DFT results

crystal, space group, system, method, remark, result
MnP-type NiSi, -, -, r2SCAN meta-GGA, -, mean density of states in a window of roughly ±0.2 eV centred on EF 0.265 states/eV per atom
RuNiGe2, "P21, monoclinic", -, r2SCAN meta-GGA, doubtful, mean density of states in a window of roughly ±0.2 eV centred on EF 0.179 states/eV per atom
PdCo2NiO4, "P2/m, monoclinic", "-2.25% (100) biaxial strain, out-of-plane dimension fixed", optB88-vdW, doubtful, mean density of states in a window of roughly ±0.2 eV centred on EF 0.198 states/eV per atom
CuNi3In2, "P-6m2, hexagonal", (0001) in-plane biaxial strain of -0.5%, DFT (PBE), -, mean density of states in a window of roughly ±0.2 eV centred on EF 0.507 states/eV per atom
PdNi, "R-3m, rhombohedral", (0001) in-plane biaxial strain of +1.5%, AM05, -, mean density of states in a window of roughly ±0.2 eV centred on EF 1.597 states/eV per atom; avg. Fermi velocity vF 2.898 10⁵ m/s; spin polarisation in the vicinity of the Fermi level -78.40 %; maximum spin magnetic moment on a single atom 0.849 μ_B
InBP2, "P3m1, trigonal", in the unit cell of GaBP2, DFT (PBE), -, mean density of states in a window of roughly ±0.2 eV centred on EF 0.155 states/eV per atom; avg. Fermi velocity vF 3.335 10⁵ m/s
hcp Cd, "P63/mmc, hexagonal", (10-10) in-plane biaxial strain of -3%, revPBE+D3(BJ), -, mean density of states in a window of roughly ±0.2 eV centred on EF 0.302 states/eV per atom
FePtPdNi, "Pmmm, orthorhombic", "+3% (001) biaxial strain, out-of-plane dimension fixed", DFT (PBE), -, mean density of states in a window of roughly ±0.2 eV centred on EF 0.900 states/eV per atom; avg. Fermi velocity vF 2.810 10⁵ m/s; spin polarisation in the vicinity of the Fermi level -59.39 %; maximum spin magnetic moment on a single atom 3.250 μ_B; E_strained − E_unstrained 29.11 meV atom⁻¹; average in-plane stress (tensile positive) 10.68 GPa
Hg2MoO4, I4/mmm, -, PW91, -, mean density of states in a window of roughly ±0.2 eV centred on EF 0.410 states/eV per atom
InVTe4, "P-6m2, hexagonal", -, DFT-LDA, doubtful, mean density of states in a window of roughly ±0.2 eV centred on EF 0.853 states/eV per atom
ZrSe, "P63/mmc, hexagonal", -, revPBE, -, mean density of states in a window of roughly ±0.2 eV centred on EF 0.366 states/eV per atom; avg. Fermi velocity vF 4.140 10⁵ m/s
GeGaInSe4, "I-4m2, tetragonal", -, DFT (PBE), -, mean density of states in a window of roughly ±0.2 eV centred on EF 0.279 states/eV per atom
HfNb4C2N3, R3m, +0.8% biaxial strain in the (0001) plane, DFT (PBEsol), -, mean density of states in a window of roughly ±0.2 eV centred on EF 0.350 states/eV per atom; E_strained − E_unstrained 2.123 meV atom⁻¹; average in-plane stress (tensile positive) 3.994 GPa
B1 ZrN, -, uniaxial strain ∥ [001]: -0.8%, DFT (PBE), -, mean density of states in a window of roughly ±0.2 eV centred on EF 0.333 states/eV per atom; avg. Fermi velocity vF 10.13 10⁵ m/s; E_strained − E_unstrained 1.277 meV atom⁻¹; stress along the uniaxial loading direction (positive for tension) -4.083 GPa
Sn2Si3, "Imm2, orthorhombic", (100) in-plane biaxial strain of +0.5%, DFT-LDA, -, mean density of states in a window of roughly ±0.2 eV centred on EF 0.051 states/eV per atom; E_strained − E_unstrained 0.674 meV atom⁻¹; average in-plane stress (tensile positive) 0.719 GPa
Hf2TiVN4, "Cmmm, orthorhombic", "+2% (001) biaxial strain, out-of-plane dimension fixed", SCAN, doubtful, mean density of states in a window of roughly ±0.2 eV centred on EF 0.280 states/eV per atom; spin polarisation in the vicinity of the Fermi level -53.12 %; maximum spin magnetic moment on a single atom 2.158 μ_B; E_strained − E_unstrained 17.04 meV atom⁻¹; average in-plane stress (tensile positive) 12.47 GPa